DFT results

- GdPdSb₂ [P4/nmm]: r²SCAN highest spin moment in any atom-centred sphere 7.12 μB